LAK ΔSCF on r2SCAN geometries gives the O atom (of those within 4 Å) whose 1s level changes most at interstitial H (charge -1) in amorphous In-Ga-Zn oxide (In:Ga:Zn = 3:1:1) (remark: not checked against measurements; a learned potential made the glass; without the cell's charged background, about 0.2 eV higher per unit of positive charge; some sites aren't minima in HSE06; some sites include a lasting rearrangement of the glass; most sites probably have a lower form) an O 1s core-level shift (CLS) averaged over the 5 sites with 4 In as bonded neighbours and referenced to the mean O binding energy in the defect-free film of -0.61 eV, a mean O 1s binding-energy shift of the 3 sites coordinated by 1 In and 2 Ga, referenced to the mean for O in the defect-free film of 0.01 eV and an O 1s core-level shift (CLS) averaged over the 3 sites with 1 In, 1 Ga and 1 Zn as bonded neighbours, referenced to the mean O binding energy in the defect-free film of -0.34 eV. PBEsol on r2SCAN geometries predicts that an added K atom in a-W2C (starting positions at the largest voids, after relaxation, mean over sites) (remark: the same calculation in r2SCAN missed its lab check; a learned potential made the glass; an estimate, as the glass settled further at some sites; other atoms move most in some hops; single hops understate the barrier to diffusion) has a solution energy at the transition state of the lowest-barrier hop (bulk K reference) of 8.55 eV.